GaOsO$_4$ (I4$_1$md, #109); r2SCAN meta-GGA; mean Bader basin volume (Ga) 7.0 Å³; mean Bader basin volume (Os) 10.7 Å³; mean Bader basin volume (O) 11.2 Å³
TlMoO$_2$F$_3$ (Imma, #74); r2SCAN+rVV10; energy above hull 0.0 meV/atom; cohesive energy 4.74 eV/atom; density 5.78 g/cm³; formation energy with spin-orbit coupling -2.325 eV/atom
Sc$_2$ZrFe (Imm2, #44); r2SCAN meta-GGA; states at the Fermi level per eV per atom of its element (Sc 3d) 0.83; states at the Fermi level per eV per atom of its element (Zr 4d) 0.86; states at the Fermi level per eV per atom of its element (Fe 3d) 0.72
CePt$_3$ (Pm-3m, #221); r2SCAN meta-GGA; elastic constant (C11) 276 GPa; elastic constant (C12) 143 GPa; elastic constant (C44) 71.2 GPa
Na$_2$MnSiO$_4$(CO$_3$) (P2$_1$/m, #11); r2SCAN+U; mean Bader basin volume (Na) 8.3 Å³; mean Bader basin volume (Mn) 6.9 Å³; mean Bader basin volume (Si) 2.8 Å³; mean Bader basin volume (C) 3.4 Å³; mean Bader basin volume (O) 15.9 Å³
RbNiPu$_2$S$_4$ (Cmcm, #63); r2SCAN meta-GGA; net magnetic moment 1.12 μB per atom
Sr$_3$Sn$_2$S$_7$ (Pbam, #55); r2SCAN meta-GGA; bulk modulus 46 GPa
NaErO$_2$ (R-3m, #166); r2SCAN meta-GGA (remark: 4f levels left out); energy above hull 6 meV/atom; density 6.90 g/cm³